Task: estimate the MACE-MPA-0 (machine-learned potential) result for Hf2CuGe (hafnium copper germanide) in P4/mmm, no. 123.
Answer: shear modulus (Hill average) 45.44 GPa, Young's modulus (Hill average) 121.3 GPa, elastic constant C11 157.4 GPa, elastic constant C12 94.21 GPa, elastic constant C13 106.3 GPa and elastic constant C33 176.5 GPa

Task: estimate the PET-MAD-S 1.6 (machine-learned potential) result for TiNb3C2P2 in P3m1, no. 156.
Answer: shear modulus (Hill average) 126.2 GPa, Young's modulus (Hill average) 312.4 GPa, elastic constant C11 324.7 GPa, elastic constant C12 118.2 GPa, elastic constant C13 134.7 GPa and elastic constant C33 372.0 GPa